HfLuN₄Sc₃ in No. 8 was studied in r²SCAN, where its mean distance from Sc to its 5 nearest neighbours equals 2.277 Å and its mean distance from Lu to its 5 nearest neighbours equals 2.306 Å.